formula  method  remark  forward activation barrier from the adsorbed reactant [eV]
CH2C(C)C(C)CHCHC* dissociation into CH2C(C)CCHCHC* and C* on Ru(0001)  optB88-vdW//rev-vdW-DF2  the same calculation in rev-vdW-DF2 missed its lab check  1.35